Simulation summary

N2O(ads) on surface-fluorinated α-phase Al2O3(0001) with 15.3 bridging F per 100 Å², molecular adsorbate, areal density 0.73 nm⁻² by r2SCAN+rVV10 => nearest nonbonded approach of adsorbate N to surface F 2.84 Å, largest N-N bond length change upon adsorption -0.001 Å, largest change in N-O bond length on adsorption 0.001 Å
NO adsorbed on fluorinated rutile TiO2(110) with 5.2 terminal and 5.2 bridging F per nm², molecular adsorbate, areal density 0.87 nm⁻² by r2SCAN+rVV10 (remark: the gap nearly closes, so it's sensitive to the cell and method; the surface is metastable, as it has a lower form) => nearest nonbonded approach of adsorbate N to surface F 2.53 Å, largest change in N-O bond length on adsorption -0.031 Å